Simulation summary

## beta-silicon nitride, interstitial Ta (Ta_i), charge -2, spin 1/2, about C1 symmetry, nucleus: N with 3 Si at 1.70 to 1.82 Å, 3.25 Å from the atom with the most spin
r2SCAN on HSE06 geometries results
remark: a lower, rearranged state exists; in a test radical the isotropic part was over 25% off the all-electron value
a_iso(¹⁴N): 5.53 MHz
¹⁴N anisotropic hyperfine constant b (A∥ = a + 2b): 0.97 MHz